First-principles data

Within GLLB-SC, As2Se3 (C2/m) is found to have a hole mass (harmonic mean over directions) of 0.283 m_e.

Zn3GaBN4 (Cc) was studied in SCAN, where its hole mass (harmonic mean over directions) equals 0.953 m_e.

Within GLLB-SC, WMoTe$_4$ (#12) (remark: doubtful) is found to have a hole mass (harmonic mean over directions) of 0.582 m_e.

Within r²SCAN, Cs3RbCl4 (Im-3m) is found to have a hole mass (harmonic mean over directions) of 1.318 m_e.